DFT results

crystal & symmetry & method & unit-cell edge length a [Å] & unit-cell edge length c [Å] & D_calc [g/cc] & avg. NN distance r_NN [Å] & minimum nearest-neighbour distance [Å] \\
\hline
FeNiB₂ (iron nickel boride) & I4̄m2 & DFT (PBE) & 2.954 & 14.71 & 7.045 & 1.956 & 1.804 \\